Computed values

r2SCAN ΔSCF on r2SCAN+rVV10 geometries gives a surface Mo atom (bonded to 2 O and 10 Mo, and to Zn of the adsorbate; 1.1 Å below the adsorbate-free surface's top heavy atom) beside intact adsorbed ZnEt2 on Mo(110) with half a monolayer of O adsorbed at three-fold hollows in a (2×1) pattern (coverage 0.89 × 10¹⁴ cm⁻²) (remark: its lab check passed, but had no case like this; at best metastable, as a reacted form is lower) a Mo 3d5/2 BE (vs. E<sub>F</sub>, one-point calibration to experiment) of 228.24 eV, a Mo 3d5/2 CLS relative to the substrate component of 0.35 eV, a Mo 3d5/2 CLS in the initial-state approximation, relative to the substrate peak of 0.40 eV and a Mo 3d5/2 final-state shift vs. the substrate line of -0.05 eV. PBEsol ΔSCF on r2SCAN geometries gives a Mo atom (bonded to 3 O at 2.13 to 2.23 Å and 6 Mo at 2.57 to 3.39 Å; in the electrode's outer plane) in a stack of Mo(110)/a-Al<sub>2</sub>O<sub>3</sub>/Mo(110) MIM structure with 6.2 added oxygen atoms per nm² (remark: atoms' shifts narrowly missed their lab check; one small model of the interface; the stack has a lower, rebuilt form) a Mo 3d5/2 BE (vs. E<sub>F</sub>, calibrated to one measured line) of 228.62 eV, a Mo 3d BE shift vs. the electrode-interior average of 0.49 eV, a molybdenum 3d binding energy shift excluding final-state screening, measured from the average line inside the electrode of 0.62 eV and a final-state contribution to the Mo 3d core-level shift relative to the mean line inside the electrode of -0.13 eV. PBEsol ΔSCF on r2SCAN+rVV10 geometries predicts that a Mo atom (bonded to 2 O and 2 Cl, and to N of the surface) of intact adsorbed MoO2Cl2 on distorted form of the adsorbate-free c-TaN(100) surface (coverage 0.65 × 10¹⁴ cm⁻²) (remark: its lab check passed, but had no case like this; the thin slab distorts; the surface is metastable, as it has a lower form; the slab is probably too thin, so it may be 0.4 eV off; its calibration, in a metal, may not carry over; less sure for a transition metal in a compound) has a Mo 3d5/2 BE (vs. E<sub>F</sub>, one-point calibration to experiment) of 228.59 eV. HSE06 ΔSCF on r2SCAN+rVV10 geometries predicts that a Mo atom (in C5MoO5; bonded to 5 C, and to 2 Ge of the surface) of reacted Mo(CO)6 (split into C5MoO5 (on Ge) and CO (on Ge)) on bare Ge(100), with buckled dimers (p(2×2)) (coverage 0.78 per nm²) (remark: its lab check passed, but had no case like this; its calibration, in a metal, may not carry over; other products may be lower; less sure for a transition metal in a compound) has a binding energy E<sub>b</sub> of the molybdenum 3d5/2 level with respect to the vacuum level of the surface without adsorbates (calibrated to one measured line) of 233.16 eV. HSE06 ΔSCF on r2SCAN+rVV10 geometries gives a Mo atom (in ClMoO2; bonded to 2 O and Cl, and to 2 N of the surface) of reacted MoO2Cl2 (split into ClMoO2 (on Al and N) and Cl (on Al)) on bare, unpassivated (10-10) AlN (coverage 1.08 × 10¹⁴ cm⁻²) (remark: its lab check passed, but had no case like this; its calibration, in a metal, may not carry over; other products may be lower; less sure, as electrons probably drifted into a level that the hole pulls down; functionals disagree widely; less sure for a transition metal in a compound) a binding energy E<sub>b</sub> of the molybdenum 3d5/2 level with respect to the vacuum level of the surface without adsorbates (calibrated to one measured line) of 237.00 eV. r2SCAN ΔSCF on r2SCAN+rVV10 geometries predicts that a Mo atom (bonded to 2 O and 2 Cl, and to 2 O of the surface) of intact adsorbed MoO2Cl2 on hydroxylated (-111) surface of monoclinic HfO<sub>2</sub> with 2.3 terminal and 2.3 bridging OH groups per nm² (coverage 0.76 × 10¹⁴ cm⁻²) (remark: its lab check passed, but had no case like this; its calibration, in a metal, may not carry over; less sure, as electrons probably drifted into a level that the hole pulls down; functionals disagree widely; less sure for a transition metal in a compound) has a binding energy E<sub>b</sub> of the molybdenum 3d5/2 level with respect to the vacuum level of the surface without adsorbates (calibrated to one measured line) of 237.53 eV. HSE06 ΔSCF on r2SCAN+rVV10 geometries gives a Mo atom (in Cl3HMoO; bonded to O and 3 Cl, and to O of the surface) of the adsorbed product of the step O-MoCl4* + H2O → O-MoCl3(OH)* + HCl (earlier: MoCl5 binds at O-H and loses Cl as HCl) on hydroxylated α-Al2O3(0001), with 15.3 bridging OH per nm² (coverage 0.73 per nm²) (remark: its lab check passed, but had no case like this; its calibration, in a metal, may not carry over; the product may have lower forms; less sure, as electrons probably drifted into a level that the hole pulls down; about the mean of a spin-split line; functionals disagree widely; less sure for a transition metal in a compound) a binding energy E<sub>b</sub> of the molybdenum 3d5/2 level with respect to the vacuum level of the surface without adsorbates (calibrated to one measured line) of 236.72 eV. PBEsol ΔSCF on r2SCAN geometries predicts that a Mo atom (bonded to 1 O at 2.22 Å, 10 Mo at 2.66 to 3.30 Å and 1 Si at 2.97 Å; in the electrode's outer plane) in a stack of Mo(110)/a-SiO<sub>2</sub>/Mo(110) MIM structure with 1.8 added oxygen atoms per nm² (remark: atoms' shifts narrowly missed their lab check; one small model of the interface; the stack has a lower, rebuilt form) has a Mo 3d5/2 BE (vs. E<sub>F</sub>, calibrated to one measured line) of 228.16 eV, a Mo 3d BE shift vs. the electrode-interior average of 0.04 eV, a molybdenum 3d binding energy shift excluding final-state screening, measured from the average line inside the electrode of 0.19 eV and a final-state contribution to the Mo 3d core-level shift relative to the mean line inside the electrode of -0.15 eV.